Q: What does rev-vdW-DF2 give for solid Mg(tmeda)(hfac)2 (molecular solid, space group: C2/c, formula units per primitive cell: 2)?
A: The lowest optical phonon frequency at Γ is 15 1/cm.